First-principles data

[DFT-HSE06] ZnCrRhO4 (space group #74): calculated minimum vertical gap between the valence and conduction bands = 3.02 eV